Computed values

At the r²SCAN+rVV10 level, the etch step (*Si)3SiCl + HF(g) → (*Si)2SiClF + *SiH (HF breaking the Si-Si back bond) on Si(111) covered by 1 ML Cl (one per top Si atom) (1.15 nm² cell) (remark: this method missed its lab check on barriers; a higher saddle may lie on the way; other bonds change too) shows an activation barrier (from the adsorbed state) of 2.25 eV, a transition-state energy (relative to the separated reactants) of 2.08 eV and a reverse barrier of 1.93 eV.
At the r²SCAN+rVV10 level, the reaction O-AlEt2* + NH3 → O-AlEt(NH2)* + C2H6 (co-reactant's ligand exchange; following O-H* + AlEt3 → O-AlEt2* + C2H6; the grafted Al is bonded to one O and one OH of the surface) on α-cristobalite SiO2(101) with 4.9 single silanols per nm² (1.63 nm² cell) (remark: this method missed its lab check on barriers) shows an activation barrier (from the adsorbed state) of 0.75 eV, a transition-state energy (relative to the separated reactants) of -0.29 eV and a reverse barrier (from the adsorbed products) of 0.58 eV.